At the HSE06 level, a Si dangling bond (backed by three N) with added S near the interface of SiO2 on Si3N4 (2.0 Å into the amorphous Si3N4 from interface 1) (remark: one site in one model; the site was built around H, so may be tight; a lower structure may be missing; the passivant also bonds to other atoms; not checked against measurements) shows an energy required to remove the S atom to a free neutral atom at fixed defect charge +1 of 3.58 eV and an energy released on binding a free S atom, with the Fermi level at the valence-band maximum of amorphous Si₃N₄ of 3.58 eV.